Computed values

r²SCAN+rVV10 predicts that the reaction Ru(EtCp)2 → Ru(EtCp)* + EtCp* (Ru(EtCp)2 = bis(ethylcyclopentadienyl)ruthenium) on disordered RuO2 layer on Ru(0001), with 3.8 OH per nm² (a model of ruthenium's native oxide) (1.57 nm² cell) (remark: this method missed its lab check on barriers; a lower path may exist; one patch of a glass that a learned potential made; the saddle covers only part of the step) has a ΔE‡ (from the adsorbed state) of 1.52 eV and an ETS relative to the separated reactants of 0.23 eV. transition-state theory on optB88-vdW//r²SCAN+rVV10 gives HfCl4 adsorbed on a full inhibitor layer of bis(dimethylamino)dimethylsilane (bound by SiMe2(NMe2)2 + H* → SiC4H12N* + C2H7N; 2.0 per nm²) on amorphous MoO3 with 4.1 OH/nm² (model of the native oxide on Mo) (surface cell area 1.46 nm², p = 10 Pa) (remark: not checked against measurements; one patch of a glass that a learned potential made; with estimated vibrations) a log10 of the equilibrium fractional coverage by the intact molecule at 250 °C, ignoring reactions of -2.2. optB88-vdW//r²SCAN+rVV10 gives the reaction N-H* + RuCp2 → N-Ru(C5H5)* + CpH (RuCp2 = bis(cyclopentadienyl)ruthenium) on Si(100)-(2×1), with one NH2 and one H on each dimer, and every NH2 on the same side of the row (1.18 nm² cell) (remark: not checked against measurements) an E(adsorbed products) − E(separated reactants) of 0.81 eV, a ΔEr for non-interacting reactants going to non-interacting products of 2.21 eV, an overall energy change from isolated reactants to isolated products (with annealing of the surface) of 1.36 eV and an energy cost of desorbing the volatile by-product of 1.40 eV. r²SCAN+rVV10 predicts that bis(cyclopentadienyl)nickel adsorbed on pristine TiN(100) (1.16 nm² surface unit cell) (remark: not checked against measurements; the adsorbed molecule has a nearly broken bond) has an energy of molecular adsorption, with negative values meaning bound of -1.81 eV. optB88-vdW//r²SCAN+rVV10 predicts that the reaction O-[C3H9Si]* + Hf(NMe2)4 → O-Hf(NMe2)3* + [C3H9Si]NMe2 (Hf(NMe2)4 = tetrakis(dimethylamido)hafnium) at a full inhibitor layer of (dimethylamino)trimethylsilane (bound by SiMe3(NMe2) → SiC3H9* + C2H6N*; 1.1 per nm²) on Ru(0001)-(2×2)-O (0.25 ML, hcp sites) (1.76 nm² surface unit cell) (remark: not checked against measurements; a higher saddle may lie on the way; an unconfirmed saddle) has an ETS relative to the separated reactants of -0.19 eV and a ΔE‡ (from the adsorbed state) of 0.98 eV. transition-state theory on rev-vdW-DF2//r²SCAN+rVV10 gives the reaction [C8H18O3P]* + Mo(CO)6 → [C8H18O3P]Mo(CO)5* + CO at a full inhibitor layer of octylphosphonic acid (bound by OctPO3H2 + NH2* → PC8H18O3* + NH3; 4.3 per nm²) on amorphous Si3N4 with 4.3 NH2 and 4.3 NH per nm² (1.16 nm² cell, gas at 10 Pa) (remark: not checked against measurements; from a constrained structure, not a true saddle; its edge-sharing tetrahedra may be unusually reactive; one patch of a glass that a learned potential made; the final products' energy is unknown; the slab has a lower form; with estimated vibrations) a log10(r_net / s⁻¹) per site at 150 °C, competing reactions neglected of -52.6, a log10(r_net / s⁻¹) per site at 250 °C, competing reactions neglected of -42.6 and a log10(r_net / s⁻¹) per site at 350 °C, competing reactions neglected of -35.8. transition-state theory on ωB97M-V//r²SCAN+rVV10 gives the reaction C6H4N3* + H2O → benzotriazole + OH* at a full inhibitor layer of benzotriazole (bound by benzotriazole + OH* → C6H4N3* + H2O; 4.2 per nm²) on a-HfO2 slab with 6.7 surface OH per nm² (surface cell area 1.19 nm², p = 10 Pa) (remark: r2SCAN+rVV10 missed its lab check on layers' densities and losses; one patch of a glass that a learned potential made; the loss may only thin the layer) a log10(r_net / s⁻¹) per site at 150 °C, competing reactions neglected of 2.6, a log10(r_net / s⁻¹) per site at 250 °C, competing reactions neglected of 3.4, a log10(r_net / s⁻¹) per site at 350 °C, competing reactions neglected of 3.8 and a log10(r_net / s⁻¹) per site at 450 °C, competing reactions neglected of 4.0. rev-vdW-DF2//r²SCAN+rVV10 gives the reaction [C2H5O]* + Hf(NMe2)4 → NMe2* + [C2H5O]Hf(NMe2)3 (Hf(NMe2)4 = tetrakis(dimethylamido)hafnium) at a full inhibitor layer of ethanol (bound by EtOH + OH* → C2H5O* + H2O; 5.7 per nm²), less one molecule per cell, on w-CoO(0001) with a bridging OH density of 5.7 × 10¹⁴ cm⁻² (Co native oxide model) (1.40 nm² surface unit cell) (remark: not checked against measurements; other bonds change too; this method nearly closes the oxide's gap) a ΔEr for non-interacting reactants going to non-interacting products of 0.03 eV. rev-vdW-DF2//r²SCAN+rVV10 gives the reaction HfCpCl3 → HfCl3* + C5H5* (HfCpCl3 = trichloro(cyclopentadienyl)hafnium) on clean (0001) facet of Co (0.84 nm² surface unit cell) (remark: not checked against measurements) an E(adsorbed products) − E(separated reactants) of -2.19 eV. RPBE//r²SCAN+rVV10 gives the reaction C6H13S* → C6H13* + S* at a full inhibitor layer of hexanethiol (bound by HexSH → C6H13S* + ½ H2; 5.9 per nm²) on clean (110) facet of Mo (1.54 nm² surface unit cell) (remark: r2SCAN+rVV10 missed its lab check on layers' densities and losses; the products may lie far above their lowest places) a ΔE_rxn to the adsorbed products of 0.48 eV. rev-vdW-DF2//r²SCAN+rVV10 predicts that the reaction [C8H17O3P]H* + Hf(NMe2)4 → [C8H17O3P]Hf(NMe2)3* + HNMe2 (Hf(NMe2)4 = tetrakis(dimethylamido)hafnium) at a full inhibitor layer of octylphosphonic acid (bound by OctPO3H2 → PC8H18O3* + ½ H2; 5.4 per nm²), less one molecule per cell, on clean (110) facet of W (1.48 nm² surface unit cell) (remark: not checked against measurements; from a constrained structure, not a true saddle; the reference layer relaxed to a lower form) has an ETS relative to the separated reactants of 5.69 eV and a ΔE‡ (from the adsorbed state) of 6.17 eV. transition-state theory on optB88-vdW//r²SCAN+rVV10 gives the reaction HfCp(OMe)3 → Hf(C5H5)(OMe)2* + OMe* (HfCp(OMe)3 = (cyclopentadienyl)trimethoxohafnium) at a full inhibitor layer of aniline (bound by aniline → C6H6N* + ½ H2; 5.4 per nm²), less one molecule per cell, on bare Cu(111) (1.48 nm² cell, gas at 10 Pa) (remark: not checked against measurements; a structure isn't fully relaxed; from a constrained structure, not a true saddle; with estimated vibrations) a log10(k/s⁻¹) from the adsorbed state at 250 °C of -13.5. optB88-vdW//r²SCAN+rVV10 predicts that the reaction MoO2Cl2 → MoO2Cl* + Cl* at a full inhibitor layer of pyridine (bound by pyridine → C5H4N* + ½ H2; 4.2 per nm²) on clean (111) facet of Pt (1.67 nm² surface unit cell) (remark: not checked against measurements; from a constrained structure, not a true saddle; the inhibitors move aside, over an unknown barrier; the top may be a constrained point on the way into the layer) has an ETS relative to the separated reactants of -0.09 eV and a ΔE‡ shift of the TS level by the inhibitor (inhibited − uninhibited, best site on each) of 1.02 eV. transition-state theory on optB88-vdW//r²SCAN+rVV10 gives the reaction MoO2Cl2 → MoO2Cl* + Cl* at a full inhibitor layer of butanethiol (bound by BuSH → C4H9S* + ½ H2; 7.0 per nm²), less one molecule per cell, on clean (111) facet of Rh (surface cell area 0.99 nm², p = 10 Pa) (remark: not checked against measurements; its electronic state is in doubt; r2SCAN+rVV10's magnetism here may be an artefact; the product can fall back, so it assumes a further step that takes 1 s; the reference layer relaxed to a lower form; with estimated vibrations) a log10(r_net / s⁻¹) per site at 250 °C, competing reactions neglected of -25.5, a log10(r_net / s⁻¹) per site at 400 °C, competing reactions neglected of -22.7 and a log10(r_net / s⁻¹) per site at 550 °C, competing reactions neglected of -21.0. transition-state theory on r²SCAN+rVV10 predicts that the reaction [C5H14NSi]* + HfCl4 → Cl* + [C5H14NSi]HfCl3* at a full inhibitor layer of (dimethylamino)trimethylsilane (bound by SiMe3(NMe2) → SiC5H14N* + ½ H2; 1.9 per nm²) on bare Ir(111) (1.59 nm² cell, gas at 10 Pa) (remark: not checked against measurements; a higher saddle may lie on the way; an unconfirmed saddle; with estimated vibrations) has a lg(A/s⁻¹) for the forward reaction of the adsorbed reactant, T = 250 °C of 13.1 and a log10 of the forward rate per site in s⁻¹ at 250 °C, ignoring the reverse reaction of 4.1. rev-vdW-DF2//r²SCAN+rVV10 gives the reaction HfCl4 → HfCl3* + Cl* at a full inhibitor layer of aniline (bound by aniline → aniline*; 0.9 per nm²) on F-terminated amorphous Al2O3 (7.2 F nm⁻²) (1.11 nm² surface unit cell) (remark: not checked against measurements; one patch of a glass that a learned potential made; the slab has a lower form) an ETS relative to the separated reactants of -0.87 eV, a ΔE‡ (from the adsorbed state) of 0.23 eV and a ΔE‡ shift of the TS level by the inhibitor (inhibited − uninhibited, best site on each) of 0.08 eV.